r2SCAN+rVV10 predicts that Mo₃Ge(100) [Pm3̄n]/AuI(001) [P4₂/ncm] (remark: this method failed a lab check: work of separation) has an ideal work of separation of 1.99 J m⁻². r2SCAN+rVV10 gives bilayer As a W_sep of 0.211 J m⁻², a shear stiffness K_s of 10.1 GPa/nm and a van der Waals gap (nucleus to nucleus) of 3.366 angstrom.